First-principles data

r²SCAN ΔSCF run on amorphous InGaZnO₄ with a low mass density of 4.75 g cm⁻³, nearest metal to an H on metal at an O vacancy holding one H (charge -1; with two electrons trapped on metals) (remark: not checked against measurements; a learned potential made the glass; some sites may ionize in a larger cell; some sites aren't minima in HSE06; most sites are probably less stable than at charge +1) finished: 1σ spread of the In 3d core-level binding-energy shift over 4 sites where that atom is In = 0.34 eV